Simulation summary

According to r²SCAN, Ta_Hf in orthorhombic perovskite SrHfO3 [Pnma] (1 out of 8) (remark: doubtful) has a substitutional energy of 3.15 eV.
At the MACE-MPA-0 (machine-learned potential) level, Be_P in a sheet of MnPTe3 (1 out of 6) shows a substitutional energy of -0.96 eV.
At the GGA-PBEsol level, Ga_Sb (6-fold site) in monoclinic CaSb2 [P2_1/m] (1 out of 16) shows a substitutional energy of 0.43 eV.
According to GGA-PBEsol, Cl_F in cubic CaF2 (1 out of 16) (remark: doubtful: it includes the strain energy of another functional's geometry) has a substitutional energy of 3.49 eV.
At the GGA-PBE level, N_O in cuprite (Cu2O) (1 out of 8) shows a substitutional energy of 2.45 eV.
At the GGA-PBEsol level, N_S in trigonal Mg2Zn2SSe3 [P3m1] (1 out of 4) shows a substitutional energy of 3.07 eV.
According to PBE+D3(BJ), Sb_Se (site 1 of 3) in trigonal HfSnSSe3 [P3m1] (1 out of 12) has a substitutional energy of 2.38 eV.
At the MACE-MPA-0+D3(BJ) (machine-learned potential) level, Br_S (next to 3 Zr) in trigonal ZrTiS4 [P-3m1] (1 out of 16) shows a substitutional energy of -0.36 eV.
According to GGA-PBEsol, Si_Al in tetragonal ScGa2AlN4 [P-42m] (1 out of 4) has a substitutional energy of 1.47 eV.
At the AM05 level, O substituting for N (site 2 of 6) in In3GaAl2N6 [P1] (1 in 12) (remark: doubtful: it includes the strain energy of another functional's geometry) shows a substitutional energy of -1.75 eV.
According to PET-OMat-S (machine-learned potential), I substituting for Se (site 1 of 2) in Zn3S2Se [P3m1] (1 in 8) has a substitutional energy of 1.12 eV.
According to PET-OMat-S (machine-learned potential), P_Sn in α-Sn (1 out of 32) has a substitutional energy of 0.44 eV.